Computed values

We ran r²SCAN on an H atom (neighbours Ga at 1.63 Å (which has 3 O), Zn at 1.85 Å (3 O); nearest O at 2.71 and 2.78 Å) at an O vacancy holding one H (charge +1; as H on metal; the missing O was bonded to 2 Ga and 1 Zn; nearest metals Ga at 1.8 Å, Zn at 2.0 Å, Ga at 2.8 Å, Zn at 3.2 Å and In at 3.3 Å) in amorphous InGaZnO4 (remark: such values missed their lab check, which had only other elements; a learned potential made the glass) and found that its quadrupole coupling C_Q of ²H is 0.069 MHz and its field-gradient asymmetry η is 0.22.